Simulation summary

CsLi2Sb in Fm-3m by HSE12 → calculated VBM–CBM gap 1.38 eV
In2AlGaB2Sb6 in P1 by r²SCAN → calculated VBM–CBM gap 0.00 eV